First-principles data

- non-crystalline InGaZnO4, one Ne atom, static geometry at the minimum-energy site of one simulation cell, centre 2.15 Å from the closest atom of the guest-free glass, closest contact Ne···O = 2.40 Å: r²SCAN+rVV10 (remark: a learned potential made the glass) QTAIM charge of Ne -0.06 e, maximum atomic displacement of the glass 0.28 Å, strain energy E_strain of the host glass 0.16 eV